DFT results

1. trigonal CdTiTeO$_{6}$ [P312, no. 149]: GW (G₀W₀@r2SCAN) calculated lowest direct bandgap 4.668 eV
2. HfVInC [P-3m1]: PET-OMAD-S (machine-learned potential) lowest zone-centre optic mode frequency (negative when imaginary) 58.53 1/cm
3. hexagonal NaBeAs [P$\bar{6}$m2, no. 187]: GGA-PBEsol C$_{13}$ 4.29 GPa, C$_{33}$ 63.55 GPa, C$_{44}$ 10.41 GPa, Poisson's ratio ν$_{H}$ in the Hill approximation 0.240
4. orthorhombic MgGe$_{2}$O$_{5}$ [Cmcm, no. 63]: HSE calculated lowest direct bandgap 4.497 eV